rock-salt GeSe was studied in PET-OMat-S (machine-learned potential) (remark: doubtful: it includes the strain energy of another functional's geometry), where its relative energy E$_{rel}$ (reference: Pnma structure) equals 22.79 meV/atom.

CaCo$_{2}$O$_{4}$ [Fd$\bar{3}$m] was studied in GGA-PBEsol, where its relative energy E$_{rel}$ (reference: Pnma structure) equals 81.55 meV/atom.

SnSe [P6$_{3}$mc] was studied in LDA, where its relative energy E$_{rel}$ (reference: Pnma structure) equals 173.5 meV/atom.

NiSi [P63/mmc] was studied in PET-OMat-S (machine-learned potential), where its relative energy E$_{rel}$ (reference: Pnma structure) equals 438.2 meV/atom.

Within GGA-PBE, GeS [F$\bar{4}$3m] (remark: doubtful: it includes the strain energy of another functional's geometry) is found to have a relative energy E$_{rel}$ (reference: Pnma structure) of 298.2 meV/atom.

Within SevenNet-0+D3(BJ) (machine-learned potential), BiF$_{3}$ [P6$_{3}$/mmc] is found to have a relative energy E$_{rel}$ (reference: Pnma structure) of 33.10 meV/atom.

anatase TiO2 [I41/amd] was studied in PET-OMAD-S (machine-learned potential), where its relative energy E$_{rel}$ (reference: Pnma structure) equals -50.79 meV/atom.

Within WC, Ni2In-type CaH$_{2}$ (remark: doubtful: it includes the strain energy of another functional's geometry) is found to have a relative energy E$_{rel}$ (reference: Pnma structure) of 44.48 meV/atom.